Ca3W2As6 in I4/mmm was studied in PET-OMat-S (machine-learned potential), where its formation energy equals -0.41 eV/atom.

Within r²SCAN-L, orthorhombic Cu3AsSe2S2 in #35 is found to have a formation energy of -0.20 eV/atom.

tetragonal PdNiTi2La in #107 was studied in DFT (r2SCAN), where its formation energy equals -0.35 eV/atom.

Within DFT (PBEsol), monoclinic KRb3N4F2 in #8 is found to have a formation energy of -1.15 eV/atom.

Within RPA@r²SCAN, cubic CuNiAs in #216 is found to have a formation energy of -0.09 eV/atom.

ScInO3 in R-3 was studied in SCAN (remark: doubtful: it includes the strain energy of another functional's geometry), where its formation energy equals -2.87 eV/atom.

Within DFT (PBEsol), tetragonal AlAgS2 in #115 is found to have a formation energy of -0.73 eV/atom.

Within MS-B86bl, hexagonal Ga2Cu4Zr3 in #189 is found to have a formation energy of -0.42 eV/atom.

hexagonal Pd5Fe in #189 was studied in DFT (LDA) (remark: doubtful: it includes the strain energy of another functional's geometry), where its formation energy equals 0.00 eV/atom.

orthorhombic AlMoTi2N2 in #44 was studied in vdW-DF-cx, where its formation energy equals -0.95 eV/atom.

hexagonal SnPdTi in #194 was studied in DFT (r2SCAN), where its formation energy equals -0.54 eV/atom.

Within DFT (r2SCAN), tetragonal AgCs5Cl4 in #139 is found to have a formation energy of -1.75 eV/atom.